Compound; Space group; measured; Theory; Result
rhombohedral Pd5Co; R32, rhombohedral; -; r2SCAN; "Pd–Pd nearest-neighbor distance 2.72 Å; shortest Co–Pd bond length 2.74 Å"
monoclinic Ta2FeO6; P2, monoclinic; Ta2FeO6 (tapiolite, P42/mnm): density = 7.9 g/cm³; r²SCAN+U; "formation energy relative to the convex hull 7 meV per atom; ρ_calc 8.13 g cm⁻³; formation energy with SOC -2.857 eV/atom"
monoclinic IrLi5O4; C2/m, monoclinic; -; r2SCAN; splitting between the top valence band and the next same-spin band 0.52 eV
cubic ordered Mg0.75Hg0.25Te; P-43m, cubic; -; GW (G₀W₀@r²SCAN); calculated Eg 2.49 eV